We ran r2SCAN on orthorhombic RuTlCsF$_6$ [Imm2] and found that its 4d-projected electron count per Ru site in the occupied bands is 5.6, its DOS-weighted average of E − E$_{VBM}$ over occupied Ru 4d states is -4.01 eV, its 2p-projected electron count per F site in the occupied bands is 5.6 and its DOS-weighted average of E − E$_{VBM}$ over occupied F 2p states is -4.72 eV.
We ran r2SCAN on hexagonal Rh$_6$ScSi$_4$ [P$\bar{6}$m2] and found that its imaginary part of the interband dielectric function at 0.5 eV is 38, its imaginary part of the interband dielectric function at 0.75 eV is 38, its imaginary part of the interband dielectric function at 1 eV is 32, its imaginary part of the interband dielectric function at 1.25 eV is 30, its imaginary part of the interband dielectric function at 1.5 eV is 29 and its imaginary part of the interband dielectric function at 2 eV is 20.
We ran r2SCAN+rVV10 on triclinic C$_{10}$H$_{12}$N$_4$O$_2$SZn [P$\bar{1}$] and found that its main component V$_{zz}$ of the EFG tensor at Zn is -5.01 ×10²¹ V/m², its asymmetry parameter of the electric field gradient at Zn is 0.32, its absolute value of the nuclear quadrupole coupling constant of zinc is 14.8 MHz, its frequency of the uppermost Zn NQR line is 4.35 MHz, its main component V$_{zz}$ of the EFG tensor at S is 19.2 ×10²¹ V/m² and its asymmetry parameter of the electric field gradient at S is 0.03.
When monoclinic Pu$_3$AgK$_2$O$_{12}$ [C2/m] is calculated with r2SCAN, the electron effective mass m* is 2.20 m₀.
When Rb2PbPdBr6 [Fm-3m] is calculated with r2SCAN+rVV10 shifted to the HSE06 gap, the static refractive index n(0) is 2.98, the high-frequency dielectric constant ε$_∞$ is 8.89, the n at 589 nm is 0.77, the direct absorption edge (α = 1 μm⁻¹) is 1.06 eV, the computed absorption onset relative to the band gap is 0.06 eV and the direct absorption edge (α = 10 μm⁻¹) is 1.33 eV.
When trigonal PuMgAcO$_6$ [P312] is calculated with r2SCAN+U, the main component V$_{zz}$ of the EFG tensor at Mg is 0.24 ×10²¹ V/m², the asymmetry parameter of the electric field gradient at Mg is 0.00, the absolute value of the nuclear quadrupole coupling constant of magnesium is 1.14 MHz, the frequency of the uppermost Mg NQR line is 0.343 MHz, the main component V$_{zz}$ of the EFG tensor at Ac is -20.9 ×10²¹ V/m² and the asymmetry parameter of the electric field gradient at Ac is 0.00.
When rhombohedral Ag$_3$Y$_3$SbS$_8$ [R$\bar{3}$m] is calculated with r2SCAN, the color coordinate L* is 57, the color coordinate a* is -1, the CIELAB yellow-blue coordinate b* is -3 and the colour coordinate C* (CIELAB) is 3.
When Zr2(AsO4)2(SO4) [Cc] is calculated with r2SCAN, the computed VBM–CBM gap is 5.25 eV.
When LaIrCd [Cmcm] is calculated with r2SCAN, the imaginary part of the interband dielectric function at 3 eV is 16 and the imaginary part of the interband dielectric function at 5 eV is 6.3.
When monoclinic PdNiKBr$_6$ [C2] is calculated with r2SCAN+U+rVV10, the energy above the hull (EAH) is 74 meV/atom and the mass density is 4.23 g/cc.
When orthorhombic perovskite CaCoO3 [Pnma] is calculated with r2SCAN+U, the shear modulus is 62.9 GPa, the Young modulus is 162 GPa, the ν is 0.28, the mass density is 4.53 g/cc, the inverse volume compressibility is 118 GPa and the universal elastic anisotropy index is 0.50.
We ran r2SCAN on Cu6InGa [Pmm2] and found that its shear modulus is 38.3 GPa, its Young modulus is 105 GPa, its ν is 0.37, its mass density is 9.04 g/cc, its inverse volume compressibility is 136 GPa and its universal elastic anisotropy index is 1.5.
We ran r2SCAN shifted to the HSE06 gap on BaHf(AsO4)2 [C2/m] and found that its direct absorption edge (α = 1 μm⁻¹) is 6.43 eV, its computed absorption onset relative to the band gap is 0.32 eV, its direct absorption edge (α = 10 μm⁻¹) is 7.11 eV, its α$_{dir}$(589 nm) is 0.00 per μm and its photovoltaic efficiency limit of a 0.5 μm film from direct optical transitions is 0.0 %.
We ran r2SCAN on monoclinic V$_3$LiO$_8$ [P2$_1$/m] and found that its energy separation between the two highest valence bands is 0.00 eV.
We ran r2SCAN on tetragonal Zr$_2$YN$_3$ [I4/mmm] and found that its reflectance dip wavelength is 460 nm and its reflectance at the dip is 8 %.
When tetragonal Zn$_2$Co$_5$FeB$_2$ [P4/mbm] is calculated with r2SCAN, the main component V$_{zz}$ of the EFG tensor at B is -0.50 ×10²¹ V/m², the asymmetry parameter of the electric field gradient at B is 0.52, the absolute value of the nuclear quadrupole coupling constant of boron is 0.492 MHz and the frequency of the uppermost B NQR line is 0.257 MHz.
When monoclinic Ag$_5$SbTe$_4$ [C2/m] is calculated with r2SCAN+rVV10, the elastic constant C$_{46}$ is -6.5 GPa.
We ran r2SCAN on cubic Mn$_{23}$Th$_6$ [Fm$\bar{3}$m] and found that its net magnetization is 1.02 μ_B/atom.
We ran r2SCAN on La4N3F [Cmmm] and found that its enthalpy of formation is -1.94 eV per atom.
We ran r2SCAN on orthorhombic SnGa$_3$Ag$_2$ [Cmcm] and found that its abs. cross section per particle volume (small sphere in water, 400–700 nm) is 8.0 μm²/μm³ and its abs. cross section per particle volume (small sphere in water, 700–1350 nm) is 1.7 μm²/μm³.
When orthorhombic CrY$_3$Se$_6$ [Pnnm] is calculated with r2SCAN, the atomic volume is 23.0 Å³ per atom.
We ran r2SCAN on the Mössbauer hyperfine parameters of 193Ir in hexagonal Sn$_2$In$_3$IrLa$_3$ [P$\bar{6}$2m] and found that its Ir isomer shift δ (vs. Ir metal) is 0.22 mm/s.
When tetragonal NbTl$_2$SCl$_5$ [I4mm] is calculated with r2SCAN+rVV10, the enthalpy of formation is -1.38 eV per atom.
When monoclinic ScTl$_3$Se$_3$ [P2$_1$/m] is calculated with r2SCAN+rVV10, the main component V$_{zz}$ of the EFG tensor at Sc is -0.54 ×10²¹ V/m², the asymmetry parameter of the electric field gradient at Sc is 0.91, the absolute value of the nuclear quadrupole coupling constant of scandium is 2.88 MHz and the frequency of the uppermost Sc NQR line is 0.562 MHz.